Simulation summary

In1 O7 Ti2 Tl1 in #5
functional: LDA
remark: doubtful: it includes the strain energy of another functional's geometry
energy of formation: -2.5 eV per atom

Cu2 Mo1 in #227
functional: LDA
energy of formation: 0.2 eV per atom

Cu2 S1 Se3 Sn1 Zn1 in #8
functional: HSE
energy of formation: -0.5 eV per atom

Si1 W6 Zn1 in #200
functional: GGA-PBEsol
energy of formation: 0.0 eV per atom

La1 O8 Ta2 Y1 in #3
functional: HSE
energy of formation: -3.4 eV per atom

Be1 Cd2 O3 in #44
functional: mBEEF
energy of formation: -1.6 eV per atom

Hf1 N1 V2 in #129
functional: AM05
remark: doubtful: it includes the strain energy of another functional's geometry
energy of formation: -0.9 eV per atom

P2 S1 Zr2 in #139
functional: rSCAN
energy of formation: -1.1 eV per atom